Simulation summary

Crystal  Space group  Theory  Magnetization M [μB per atom]
hexagonal GeIrTh  P6_3/mmc, No. 194  r2SCAN  0.00
CaSi2S5  Cmce  r2SCAN  0.00
hexagonal TeZr35  P-6m2, No. 187  r2SCAN  0.00
monoclinic Ca2Ga3HfO14Si2Y  C2, No. 5  HSE06  0.00
rhombohedral C2HfW  R-3m, No. 166  r2SCAN  0.00
Pd3PtSb4  P2/m  r2SCAN  0.00
rhombohedral HfIr3La4O14  R-3m, No. 166  r2SCAN  0.00
Aurivillius-phase calcium bismuth tantalate  Cmc2_1, No. 36  r2SCAN  0.00
orthorhombic ordered In0.5Ga0.5As  Pna2_1, No. 33  r2SCAN  0.00
YCuP2S6  P21  r2SCAN  0.00
P  P21/m  HSE06  0.00
cubic Cu4S4Ti  P-43m, No. 215  HSE06  0.00
Mg2OTe  Pmmn  r2SCAN  0.00
rhombohedral Ca3MgSb3  R3c, No. 161  r2SCAN  0.00
tetragonal GaO6ScTe  P4_2nm, No. 102  r2SCAN+rVV10  0.00
monoclinic FeSi2Ti2  C2/m, No. 12  r2SCAN  0.00